First-principles data

According to DD-PBE0 on HSE06 geometries, Hf substituting for Al adjacent to Hf substituting for Al (Hf_Al–Hf_Al) in θ-Al2O3 (charge +1, spin 1/2, on the Al site with 6 O at a mean 1.93 Å and the Al site with 6 O at a mean 1.93 Å, about Cs symmetry, nucleus: Al with 4 O at 1.74 to 1.78 Å, 3.28 Å from the atom with the most spin, mean of 2 alike) (remark: the sign means little, as η is near 1) has a ²⁷Al quadrupolar coupling constant of 8.36 MHz. At the r2SCAN on HSE06 geometries level, Sc substituting for Al adjacent to Y substituting for Al (Sc_Al–Y_Al) in AlN (charge -1, spin 1/2, about C1 symmetry, nucleus: Al with 4 N at 1.85 to 1.90 Å, 5.4 Å from the atom with the most spin) shows a ²⁷Al quadrupolar coupling constant of -2.65 MHz and a Voronoi atomic spin population ρ of 0.004 electrons.